Calculations on the point defect Ti_{i} in wurtzite gallium nitride (P6_3mc) (charge +1, spin 3/2, about C3v symmetry, nucleus: Ga with 4 N at 1.92 to 2.04 Å and 1 Ti at 2.56 Å, 2.56 Å from the atom with the most spin, mean of 3 alike) with HSE06 hybrid DFT (remark: the ground state is unsure; the isotropic part lacks core polarization) yield a ⁶⁹Ga principal hyperfine coupling constant (smallest in magnitude) of -12.8 MHz, an intermediate-magnitude principal value of the ⁶⁹Ga hyperfine tensor of -21.1 MHz and a ⁶⁹Ga principal hyperfine coupling constant (largest in magnitude) of -22.6 MHz.
Calculations on N on O's site next to Sn on Ga's site in InGaZnO4 (P2/m) (Ga and Zn ordered in rows, charge +1, spin 1/2, on the O site with 2 Ga and 2 Zn at a mean 2.03 Å, about C1 symmetry, nucleus: Ga with 4 O at 1.86 to 2.23 Å and 1 N at 1.92 Å, 1.92 Å from the atom with the most spin) with HSE06 hybrid DFT (remark: the isotropic part lacks core polarization) yield a ⁶⁹Ga principal hyperfine coupling constant (smallest in magnitude) of -99.5 MHz, an intermediate-magnitude principal value of the ⁶⁹Ga hyperfine tensor of -101 MHz and a ⁶⁹Ga principal hyperfine coupling constant (largest in magnitude) of -104 MHz.
With HSE06 hybrid DFT, we obtain for the V_{Ga}–N_{As} center in zincblende gallium arsenide (charge -1, spin 1, about Cs symmetry, nucleus: Ga with 4 As at 2.46 to 2.49 Å, 4.5 Å from the atom with the most spin, mean of 2 alike) (remark: the isotropic part lacks core polarization) a ⁶⁹Ga principal hyperfine coupling constant (smallest in magnitude) of 9.69 MHz, an intermediate-magnitude principal value of the ⁶⁹Ga hyperfine tensor of 10.7 MHz and a ⁶⁹Ga principal hyperfine coupling constant (largest in magnitude) of 25.7 MHz.
Calculations on the point defect Zn_{Ga} in β-gallium oxide (C2/m) (charge +1, spin 1, on the Ga site with 4 O at a mean 1.84 Å, about Cs symmetry, nucleus: Ga with 4 O at 1.81 to 1.91 Å, 1.91 Å from the atom with the most spin, mean of 2 alike) with HSE06 hybrid DFT (remark: the isotropic part lacks core polarization) yield a ⁶⁹Ga principal hyperfine coupling constant (smallest in magnitude) of -31.1 MHz, an intermediate-magnitude principal value of the ⁶⁹Ga hyperfine tensor of -32.0 MHz and a ⁶⁹Ga principal hyperfine coupling constant (largest in magnitude) of -32.8 MHz.
Calculations on the point defect V_{Ga} in zincblende gallium phosphide (F-43m) (charge 0, spin 3/2, about Td symmetry, nucleus: Ga with 4 P at 2.36 Å, 5.95 Å from the atom with the most spin, mean of 12 alike) with HSE06 hybrid DFT (remark: the isotropic part lacks core polarization) yield a ⁶⁹Ga principal hyperfine coupling constant (smallest in magnitude) of -0.69 MHz, an intermediate-magnitude principal value of the ⁶⁹Ga hyperfine tensor of -0.86 MHz and a ⁶⁹Ga principal hyperfine coupling constant (largest in magnitude) of -0.89 MHz.